First-principles data

When Sr2SeS (R-3m) is calculated with HSE06, the formation energy is -2.3 eV per atom.
We ran r²SCAN on Li2TiSiO5 (P4/nmm) and found that its density is 3.11 g/cm³, its energy above competing phases is -16 meV/atom and its cohesive energy is 5.92 eV/atom.
We ran r2SCAN+U with independent particles and HSE06's gap, at long wavelengths on Fe7O4(PO4)4 (P-1) (gap: HSE06, wavelength: 589, thickness: 200) and found that its long-wave refractive index by independent particles is 2.05 and its long-wave birefringence by independent particles is 0.311.
When the yttrium molybdenum boride YMoB4 (Pbam, no. 55) is calculated with a photodiode's simulation (drift-diffusion, with HSE06's gap and AMSET on r2SCAN's bands), the photodiode bandwidth is 22.84 GHz, the bandwidth-efficiency product is 22.84 GHz, the saturation current density is 2599.8 A/cm² and the quantum efficiency at 580 nm is 100 %.
When the (001) facet of ThTc2Al10 intermetallic (Cmcm, no. 63) is calculated with r²SCAN, the surface energy is 1.5 J/m².
When Er6Ga2Al intermetallic (Immm, no. 71) is calculated with r2SCAN+rVV10, for the best-conducting or the mean polarisation (remark: above a zero of ε1 at 0.18 eV that is too damped to count), the energy of the lowest plasmon for the best-conducting or the mean polarisation is 13.58 eV.
We ran r²SCAN on the (01-12) facet of nickel titanium fluoride NiTiF6 (R-3, no. 148) and found that its ionization energy is 8.1 eV.
When B3 magnesium selenide is calculated with r2SCAN with the gap of HSE06, with independent particles, the film's extinction coefficient k at 193 nm is 1.95 and the film's refractive index n at 193 nm is 2.51.
We ran r2SCAN, with independent particles on CaNiSn3 intermetallic (Cmmm, no. 65) and found that its film's extinction coefficient k at 193 nm is 2.17, its film's refractive index n at 193 nm is 0.99 and its thickness for an optical density of 3 at 193 nm is 52 nm.
We ran Boltzmann equation in r2SCAN, with B's mass set to 190 on the cerium osmium boride CeOs4B4 (P4_2/n, no. 86) (temperature: 300, mass of: B, mass: 190.0) (remark: without scattering by electrons or spins) and found that its mean lattice thermal conductivity at 300 K by the Boltzmann equation in r2SCAN, with one element's mass changed is 5.64 W/(m K), its lattice thermal conductivity in its best direction at 300 K by the Boltzmann equation in r2SCAN, with one element's mass changed is 7.19 W/(m K), its lattice thermal conductivity in its worst direction at 300 K by the Boltzmann equation in r2SCAN, with one element's mass changed is 4.87 W/(m K), its ratio of the best direction's lattice thermal conductivity to the worst's at 300 K by the Boltzmann equation in r2SCAN, with one element's mass changed is 1.48, its mean lattice thermal conductivity with one isotope of each element at 300 K by the Boltzmann equation in r2SCAN, with one element's mass changed is 5.88 W/(m K) and its lattice thermal conductivity along a at 300 K by the Boltzmann equation in r2SCAN, with one element's mass changed is 4.87 W/(m K).
We ran r²SCAN on the scandium indium oxide ScInO3 (R-3, no. 148) and found that its volume is 12 Å³ per atom.
We ran r²SCAN on the copper manganese gallium sulfide CuMnGaS3 (Cm, no. 8) and found that its free path beyond which half of the heat is carried at 300 K by the Boltzmann equation in r2SCAN is 128.1 nm and its share of the heat-carrying phonons' scattering that is by four-phonon collisions at 300 K by the Boltzmann equation in r2SCAN is 17.0 %.